tetragonal Pt<sub>3</sub>In<sub>5</sub>Ga [I-4m2] by GGA-PBE => mean density of states in a window of roughly ±0.2 eV centred on E<sub>F</sub> 0.423 states/eV per atom
orthorhombic tungsten monocarbide [Cmcm], (001) surface plane, 8.9 Å thin film by GGA-PBE => mean density of states in a window of roughly ±0.2 eV centred on E<sub>F</sub> 0.556 states/eV per atom
tetragonal Mn<sub>2</sub>CoNi [P4/mmm], (110) surface plane, 6.1 Å thin film by PW91 => mean density of states in a window of roughly ±0.2 eV centred on E<sub>F</sub> 1.106 states/eV per atom, spin polarization ratio near the Fermi energy 24.02 %, maximum atom-resolved spin moment 3.595 μ_B
rhombohedral ZrNbC<sub>2</sub> [R-3m], (11-20) surface plane, 4.8 Å thin film by optB88-vdW => mean density of states in a window of roughly ±0.2 eV centred on E<sub>F</sub> 0.560 states/eV per atom
MgSiTe3 [#160], two-dimensional crystal, thickness of 2 layers by r²SCAN => mean density of states in a window of roughly ±0.2 eV centred on E<sub>F</sub> 0.417 states/eV per atom
monoclinic Ta<sub>5</sub>Nb [P2/m], (100) surface plane, 11.4 Å thin film by GGA-PBE => mean density of states in a window of roughly ±0.2 eV centred on E<sub>F</sub> 1.102 states/eV per atom
orthorhombic Cu<sub>2</sub>Zn [Cmcm], (001) surface plane, 9.2 Å thin film by GGA-PBEsol (remark: doubtful) => mean density of states in a window of roughly ±0.2 eV centred on E<sub>F</sub> 0.292 states/eV per atom
orthorhombic FeNiB<sub>2</sub> [Pmc2<sub>1</sub>], (010) surface plane, 11.7 Å thin film by LDA (remark: doubtful) => mean density of states in a window of roughly ±0.2 eV centred on E<sub>F</sub> 0.655 states/eV per atom